Simulation summary

formula  case  method  remark  result
the reaction Mo(CH2CHCH2)Cp(CO)2* → Mo(cyclo[CCHCHCHCH])(CH2CHCH2)(CO)2* + H* on Mo(110) precovered with 9.1 CO per nm²  1.75 nm² cell  r²SCAN+rVV10//rev-vdW-DF2  the same calculation in rev-vdW-DF2 missed its lab check on clean surfaces' barriers; the barrier may be far too high, as the path may not begin at the reactant's lowest pose  transition-state energy relative to the adsorbed reactant 2.26 eV; difference in gas-referenced transition-state energy between the covered and clean surfaces (covered − clean) 3.52 eV
SiH$_2$N(CH$_3$)$_2$(a) → N(CH$_3$)$_2$(a) + SiH$_2$(a), CoSi$_2$(110), Co/Si termination  -  r²SCAN+rVV10//rev-vdW-DF2  the same calculation in rev-vdW-DF2 missed its lab check; the saddle has no imaginary mode on a rigid slab; the barrier may be too low, as DFT didn't follow the whole path  transition-state energy relative to the adsorbed reactant 0.78 eV
elementary step SiHCl$_3$* → SiCl$_3$* + H* on the Si termination of tetragonal MoSi$_2$(112) at 5.6 nm⁻² I precoverage  slab area 1.24 × 10⁻¹⁴ cm² per cell  RPBE//rev-vdW-DF2  the surface itself rearranges; the barrier may be too high, as the path starts above the reactants' lowest state; the layer rearranges into a higher form than its reference, and a lower one may exist; the search may have missed a lower arrangement of the layer; the reactant is unbound in this method, so this means little  transition-state energy relative to the adsorbed reactant 3.43 eV
H$_2$O$_2$* decomposition to OOH* and H* on the (111) face of rhodium carrying 1.9 acetylacetonate groups per square nanometer  1.57 nm² cell, acac: acetylacetonate  optB88-vdW//rev-vdW-DF2  the same calculation in rev-vdW-DF2 missed its lab check on clean surfaces' barriers; an adsorbed state may be short-lived; only an estimate, as no saddle converged; a reactant or product has no intact minimum; further bonds break past the saddle  transition-state energy relative to the adsorbed reactant 0.59 eV
dissociation of adsorbed CH$_3$N(CH)CH$_2$ into adsorbed CH$_3$NCH$_2$ and CH on the Al-terminated Ni$_2$Al$_3$(10$\bar{1}$1) surface  -  rev-vdW-DF2  this method missed its lab check  transition-state energy relative to the adsorbed reactant 1.03 eV
the reaction CH3CHCH3* → CH3CCH3* + H* on Al-terminated NiAl(100)  -  rev-vdW-DF2  this method missed its lab check  transition-state energy relative to the adsorbed reactant 1.21 eV
surface reaction SiH$_3$Cl* → SiH$_3$* + Cl* over Si-terminated TaSi$_2$(10$\bar{1}$2) with a preadsorbed Cl density of 9.2 per nm²  slab area 1.53 × 10⁻¹⁴ cm² per cell  rev-vdW-DF2  this method missed its lab check on clean surfaces' barriers; the surface itself rearranges; the layer rearranges into a lower form than its reference; the layer has a lower arrangement that the search missed; the barrier may be too high, as the path starts above the reactants' lowest state; counts from the reactant's rearranged layer; the top may be too high, as its layer is in a higher form than the reactant's; may include a further rebuilding of the surface; the layer is metastable  transition-state energy relative to the adsorbed reactant 2.85 eV
the reaction Ti(cyclo[CCHCHCHCH])(CH3)2(Cp)* → Ti(CH3)2(Cp)* + cyclo[CCHCHCHCH]* on Si-terminated TiSi(210) (axes b < c < a)  -  optB88-vdW//rev-vdW-DF2  the same calculation in rev-vdW-DF2 missed its lab check; an adsorbate's ring lies on the surface, and has nearly left its metal  transition-state energy relative to the adsorbed reactant 0.95 eV
dissociation of MoCl$_5$* into MoCl$_4$* and Cl* on the Si-terminated Mo$_3$Si(110) surface precovered with 8.9 Si atoms/nm²  slab area 1.35 × 10⁻¹⁴ cm² per cell  optB88-vdW//rev-vdW-DF2  the same calculation in rev-vdW-DF2 missed its lab check on clean surfaces' barriers; it may split as it lands; further bonds break past the saddle  transition-state energy relative to the adsorbed reactant 0.37 eV
SiH$_3$Cl* → SiH$_2$Cl* + H* elementary reaction on Si-terminated MnP-type RhSi ((011) facet, axes b < a < c) with an Cl precoverage of 8.8 per nm²  slab area 1.58 × 10⁻¹⁴ cm² per cell  r²SCAN+rVV10//rev-vdW-DF2  the same calculation in rev-vdW-DF2 missed its lab check on clean surfaces' barriers  transition-state energy relative to the adsorbed reactant 0.58 eV; apparent activation barrier, referenced to the gas-phase reactant 0.28 eV
reaction ScCp3* → Sc(cyclo[CCHCHCHCH])Cp2* + H* on Al/Sc-terminated Al3Sc(111) precovered with 2.5 (Cp) per nm²  slab area 2.03 × 10⁻¹⁴ cm² per cell  optB88-vdW//rev-vdW-DF2  the same calculation in rev-vdW-DF2 missed its lab check on clean surfaces' barriers; the surface itself rearranges; an adsorbed state may be short-lived; only an estimate, as no saddle converged  transition-state energy relative to the adsorbed reactant 0.87 eV
NH* decomposition to H* + N* on Si-terminated HfSi(210) (axis convention b < c < a)  -  optB88-vdW//rev-vdW-DF2  the same calculation in rev-vdW-DF2 missed its lab check  transition-state energy relative to the adsorbed reactant 1.67 eV
reaction SiHCl3* → SiHCl2* + Cl* on Si-terminated PtSi(011) (axes b < a < c) precovered with 6.3 Cl per nm²  slab area 1.58 × 10⁻¹⁴ cm² per cell  r²SCAN+rVV10//rev-vdW-DF2  the same calculation in rev-vdW-DF2 missed its lab check on clean surfaces' barriers; the barrier may be too high, as the path starts above the reactants' lowest state; the surface itself rearranges  transition-state energy relative to the adsorbed reactant 2.47 eV; apparent activation barrier, referenced to the gas-phase reactant 2.13 eV
the reaction Ir(cod)(Cp)* → Ir(cod)* + (Cp)* on Ir(211) precovered with 7.7 NH per nm²  1.82 nm² cell, cod: 1,5-cyclooctadiene  RPBE//rev-vdW-DF2  an adsorbate's ring lies on the surface, and has nearly left its metal; a lower path may have been missed; DFT didn't follow the whole path; the reactant is unbound in this method, so this means little  transition-state energy relative to the adsorbed reactant 0.93 eV
surface reaction SiCl$_4$(ads) → SiCl$_3$(ads) + Cl(ads) on Ni/Si-terminated NiSi(111) initially covered with CH$_2$CHCH$_2$ at 1.7 per nm²  slab area 1.16 × 10⁻¹⁴ cm² per cell  rev-vdW-DF2  this method missed its lab check on clean surfaces' barriers; DFT didn't follow the whole path  transition-state energy relative to the adsorbed reactant 0.45 eV; apparent activation barrier, referenced to the gas-phase reactant -0.01 eV; difference in gas-referenced transition-state energy between the covered and clean surfaces (covered − clean) -0.13 eV
reaction HfH(cyclo[CCHCHCHCH])Cp(NH)Cl* → HfH(cyclo[CCHCHCHCH])(NH)Cl* + (Cp)* on Hf/N-terminated HfN(100)  -  optB88-vdW//rev-vdW-DF2  the same calculation in rev-vdW-DF2 missed its lab check  transition-state energy relative to the adsorbed reactant 1.50 eV
dissociation of adsorbed SiH$_3$Cl into SiH$_2$Cl* and H* on Si-terminated NiSi$_2$(111) bearing 5.2 CH$_2$CHCH$_2$ per nm²  slab area 1.15 × 10⁻¹⁴ cm² per cell  RPBE//rev-vdW-DF2  the surface itself rearranges; the layer has a lower arrangement that the search missed; the layer rearranges into a higher form than its reference, and a lower one may exist; the search may have missed a lower arrangement of the layer; the reactant is unbound in this method, so this means little  transition-state energy relative to the adsorbed reactant 2.27 eV
reaction Al(N(CH3)2)3* → Al(N(CH3)2)2* + N(CH3)2* on Al-terminated θ-CuAl2(001) precovered with 2.2 dmap per nm²  1.83 nm² cell, dmap: 1-dimethylamino-2-propoxide  RPBE//rev-vdW-DF2  the layer rearranges into a higher form than its reference, and a lower one may exist; the surface itself rearranges; the reactant is unbound in this method, so this means little  transition-state energy relative to the adsorbed reactant 1.20 eV
reaction Ru(acac)2(CO)2* → Ru(CH3C(O)CC(CH3)O)(acac)(CO)2* + H* on Al-terminated RuAl(100) precovered with 14.9 Al per nm²  1.61 nm² cell, acac: acetylacetonate  r²SCAN+rVV10//rev-vdW-DF2  the same calculation in rev-vdW-DF2 missed its lab check on clean surfaces' barriers; the program warned about an electronic state; an adsorbed state may be short-lived; the layer is metastable  transition-state energy relative to the adsorbed reactant 1.49 eV
the reaction SiH2I2* → SiH2I* + I* on Si-terminated NbSi2(10-12) precovered with 5.2 I per nm²  1.53 nm² cell  optB88-vdW//rev-vdW-DF2  the same calculation in rev-vdW-DF2 missed its lab check on clean surfaces' barriers; the surface itself rearranges; a lower path, on which other bonds change too, may exist  transition-state energy relative to the adsorbed reactant 1.19 eV
the reaction Al(dmap)(CH3)2* → Al(dmap)(CH3)* + CH3* on Al/Cu-terminated η2-CuAl(001) (axes b < c < a)  dmap: 1-dimethylamino-2-propoxide  rev-vdW-DF2  this method missed its lab check  transition-state energy relative to the adsorbed reactant 0.43 eV; apparent activation barrier, referenced to the gas-phase reactant -1.48 eV
the reaction N2H4* → NH2NH* + H* on Ru(10-15) precovered with 1.2 dmpd per nm²  1.69 nm² cell, dmpd: 2,4-dimethylpentadienyl  rev-vdW-DF2  this method missed its lab check on clean surfaces' barriers  transition-state energy relative to the adsorbed reactant 0.56 eV; activation energy of the reverse reaction from the separately adsorbed products 1.22 eV
reaction CoH(tmeda)Cl* → Co(tmeda)Cl* + H* on Co(0001)  tmeda: tetramethylethylenediamine  rev-vdW-DF2  this method missed its lab check; only an estimate, as no saddle converged  transition-state energy relative to the adsorbed reactant 0.42 eV
reaction TiCpCl3* → Ti(cyclo[CCHCHCHCH])Cl3* + H* on Al-terminated Al3Ti(110) precovered with 17.1 H per nm²  slab area 1.4 × 10⁻¹⁴ cm² per cell  optB88-vdW//rev-vdW-DF2  the same calculation in rev-vdW-DF2 missed its lab check on clean surfaces' barriers; the layer rearranges into a higher form than its reference, and a lower one may exist; the surface itself rearranges; the search may have missed a lower arrangement of the layer  transition-state energy relative to the adsorbed reactant 1.23 eV
the reaction H2* → 2 H* on Al/Rh-terminated RhAl(110) precovered with 8.9 CH3 per nm²  1.01 nm² cell  optB88-vdW//rev-vdW-DF2  the same calculation in rev-vdW-DF2 missed its lab check on clean surfaces' barriers; getting through the layer probably has a higher barrier  transition-state energy relative to the adsorbed reactant 0.30 eV; activation energy of the reverse reaction from the separately adsorbed products 0.32 eV; apparent activation barrier, referenced to the gas-phase reactant 0.22 eV
the reaction Mo((CH3)3CN)2(N(CH3)2)2* → Mo(CH3C(CH2)(CH3)N)((CH3)3CN)(N(CH3)2)2* + H* on Si-terminated Mo5Si3(110)  -  r²SCAN+rVV10//rev-vdW-DF2  the same calculation in rev-vdW-DF2 missed its lab check; the barrier may be too low, as DFT didn't follow the whole path  transition-state energy relative to the adsorbed reactant 1.14 eV; apparent activation barrier, referenced to the gas-phase reactant -1.46 eV
dissociation of adsorbed SiH$_3$N(CH$_3$)$_2$ into adsorbed N(CH$_3$)$_2$ and SiH$_3$ on the Co/Si-terminated CoSi(100) surface bearing 3.4 CO per nm²  slab area 1.17 × 10⁻¹⁴ cm² per cell  RPBE//rev-vdW-DF2  an adsorbed state may be short-lived; it may split as it lands; only an estimate, as no saddle converged  transition-state energy relative to the adsorbed reactant 1.15 eV